First-principles data

According to LAK on r2SCAN geometries, a Ga atom (bonded to 4 O at 1.76 to 1.89 Å) in reduced-density amorphous InGaZnO4 (ρ = 4.75 g cm⁻³) (quenched sample no. 5, free of defects) (remark: such values missed their lab check; a learned potential made the glass; the sign means little, as η is near 1) has a quadrupole coupling C_Q of ⁷¹Ga of -26.4 MHz.

At the harmonic transition-state theory on r2SCAN+rVV10//rev-vdW-DF2 level, the formation of Mo(NH2)F3* and F* from Mo(NH2)F4* on the Mo/N-terminated β-Mo2N(001) slab (remark: the same calculation in rev-vdW-DF2 missed its lab check on barriers; may include the slab's own magnetism) shows a log10 of the forward rate constant in s⁻¹ (200 °C) of 3.5, a log10 of the forward rate constant in s⁻¹ (300 °C) of 5.3, a log10 of the forward rate constant in s⁻¹ (400 °C) of 6.5 and a log10 of the backward rate constant in s⁻¹ (300 °C, per site at unit coverages) of 2.5.

According to DFT (r2SCAN), the Σ57 (227)[1-10] symmetric tilt grain boundary in CsCl-type IrAl (remark: not checked against measurements) has a grain boundary energy of 1.495 J/m² and an excess volume per area of 0.54 Å.

According to r2SCAN+rVV10, planar-constrained hexagonal h-AlN doped with Ge on 6.25% of cation sites and charge-balanced by 2.08% cation vacancies (no applied stress, one SQS realization with cell contents Al44Ge3N48) (remark: not checked against measurements) has an energy relative to the wurtzite phase of 223.3 meV per formula unit.

At the optB88-vdW//rev-vdW-DF2 level, monoclinic Pd5B2 (space group C2/c) (remark: not checked against measurements; counts from a falsely ferromagnetic state of an element) shows a harmonic free energy of formation at 200 °C of -0.248 eV/atom, a harmonic free energy of formation at 300 °C of -0.252 eV/atom and a harmonic free energy of formation at 400 °C of -0.256 eV/atom.

According to DFT (r2SCAN), the fcc-Cu(111)/hcp-Ru(0001) interface at an interfacial O coverage of 2.7 atoms nm⁻² (stack order bottom → top, 13:12 coincidence-lattice match, strained by at most 1.4%, twist angle 16° between consecutive crystals' close-packed rows) (remark: an idealized interface; a lower structure may exist) has a net Bader charge per area of the O of -2.7 e/nm².

At the DFT (PBEsol) level, RP-structured Sr4Hf3O10 (cell and ions fully relaxed at 0 GPa, P21/c, Ruddlesden-Popper prototype axes ordered a ≤ b) (remark: the same calculation in PBEsol on the r2SCAN+rVV10 structure missed its lab check; the Ruddlesden-Popper cell can't hold tilts that may lower it) shows an optical permittivity along a of 4.28, an optical permittivity along b of 4.28 and an optical permittivity along c of 4.25.

According to B2GP-PLYP-D3(BJ)//ωB97X-D3(BJ), RuCl(OH)⁻ formation by electron attachment to gas-phase RuCl2(OH) with loss of a neutral chlorine atom (remark: not checked against measurements; a ground state's spin is unsure) has a thermochemical threshold energy at 0 K of 0.52 eV.

At the PBE0-D3(BJ) level, gaseous Zr(MeCp)F3 shows a dipole moment of 3.35 D, a HOMO energy of -7.53 eV, a calculated HOMO-LUMO gap of 6.63 eV, a zero-point energy of 310.0 kJ/mol, a standard entropy at 298 K of 440 J/(mol K) and a harmonic wavenumber of the strongest infrared band of 629 cm-1.

According to LAK on r2SCAN geometries, an O atom (bonded to 3 In at 2.04 to 2.06 Å) in amorphous In2O3 (defect-free, quenched sample 2) (remark: such values missed their lab check; a learned potential made the glass) has a quadrupole coupling C_Q of ¹⁷O of 4.86 MHz.

At the r2SCAN+rVV10 level, aniline adsorbed on Co(0001), with a full layer of H in fcc hollows (0.84 nm² cell) shows a change in the cell's dipole moment on adsorption (positive if its positive end points outward) of 0.02 e Å, a change in work function on adsorption of -0.03 eV, a zero-point correction to the adsorption energy of 0.02 eV and a harmonic entropy of adsorption (250 °C, 1 bar) of -161 J/(mol K).

At the rev-vdW-DF2 level, dissociation of adsorbed SiBrI3 into SiI3* and Br* on Si-terminated TaSi2(10-12) (remark: this method missed its lab check; further bonds break past the saddle) shows an activation barrier from the adsorbed reactant of 0.10 eV and an energy of the transition state relative to the gas-phase reactant of -0.67 eV.